Computed values

Calculations on LiYSi in P4/nmm with vdW-DF-cx yield a magnetic moment of 0.00 Bohr magnetons per atom. Calculations on rhombohedral Ca8PoS7 in No. 166 with DFT-r2SCAN yield a magnetic moment of 0.00 Bohr magnetons per atom. With DFT-r2SCAN, we obtain for Al8Mo11ReN24 in Pmm2 an E_form of -0.93 eV per atom. With r2SCAN+rVV10, we obtain for rhombohedral ordered Cs0.5Rb0.5Ni9In8Sb2 in No. 160 a calculated E_gap of 0.00 eV. Calculations on monoclinic ZrW3Re4N12 in No. 12 with DFT-PBEsol yield a bulk elastic modulus of 255 GPa. With DFT-r2SCAN, we obtain for triclinic Co4Ga in No. 2 an E_form of -0.02 eV per atom. With r2SCAN+rVV10, we obtain for monoclinic BiSb3S6 in No. 11 a ρ of 4.97 g/cm^3, a signed distance to the hull of all other phases (positive above) of 33 meV per atom and a cohesion energy of 3.26 eV per atom. With r2SCAN+rVV10, we obtain for tetragonal BaSnSb2 in No. 140 a ρ of 6.20 g/cm^3, a signed distance to the hull of all other phases (positive above) of 7 meV per atom, a cohesion energy of 3.49 eV per atom and a DOS at the Fermi level of 0.15 per eV per atom. With DFT-HSE06, we obtain for hexagonal LiMgNiZn3 in No. 186 a calculated E_gap of 0.00 eV. With DFT-r2SCAN, we obtain for tetragonal Tc3P in No. 82 a ρ of 10.01 g/cm^3, a signed distance to the hull of all other phases (positive above) of -20 meV per atom, a cohesion energy of 5.91 eV per atom and a DOS at the Fermi level of 0.92 per eV per atom. With DFT-r2SCAN, we obtain for Sc2O3 in R-3c an E_form of -3.82 eV per atom. Experimentally, Sc2O3 (Ia-3) has a formation enthalpy of -1906.7 kJ/mol (298 K). With DFT-r2SCAN, we obtain for the (001) facet of tetragonal Ba3SrSn2RuO10 in No. 129 an electron work function of 1.98 eV. With DFT-r2SCAN, we obtain for orthorhombic Ba4Cu7Sc2AlO6 in No. 44 a signed distance to the hull of all other phases (positive above) of 59 meV per atom and a DOS at the Fermi level of 0.21 per eV per atom. With HSE06 with spin-orbit coupling where it matters, at 300 K, we obtain for tetragonal ordered BeSe0.5S0.5 in No. 122 a hole density-of-states effective mass (HSE06) of 0.76 m₀. Calculations on cubic ordered Ga1.5Al0.5O3 in No. 206 (ion: Cu, by: interstitial, directions: 1) with r2SCAN (on a learned potential's structures, which DFT didn't relax again where its forces were small, with any size correction from that potential's own relaxations) yield a copper interstitial migration energy along the most favorable pathway of 1.42 eV. Calculations on C54 TiGe2 with the RPA on formation and cohesion (on r2SCAN's orbitals) yield a cohesive energy in the random-phase approximation of 4.49 eV per atom. With r2SCAN+rVV10, we obtain for cubic NiRhAl2 in No. 225 an E_form of -0.85 eV per atom. With DFT-r2SCAN, we obtain for rhombohedral Sc5Nb2B8C2H2 in No. 166 (non-spin-polarized) a mean atomic volume of 10.1 Å³ per atom. With DD-r2SCANH with spin-orbit coupling, we obtain for LaTaO4 in Cmc21 a minimum direct energy gap less the fundamental gap with the dielectric-dependent hybrid DD-r²SCANH of 0.07 eV. With DFT-r2SCAN, we obtain for trigonal LiRh3Ga2 in No. 164 a shear modulus of 90 GPa and a Young's modulus (Y) of 232 GPa. With r2SCAN+U, we obtain for tetragonal BaLa2NiO5 in No. 113 an E_form of -2.97 eV per atom. Calculations on the (01-12) facet of rhombohedral AuGaO2 in No. 166 with HSE06, as a correction to r2SCAN+rVV10 yield an ionisation potential at the HSE06 level of 5.30 eV and a depth of the HSE06 conduction band edge below the vacuum level at the most stable surface of 4.19 eV. With DFT-HSE06, we obtain for rhombohedral RbAcS2 in No. 166 a calculated E_gap of 3.75 eV. Calculations on the (112) surface of PdAl3 in Cmcm with DFT-r2SCAN yield an electron work function of 4.31 eV.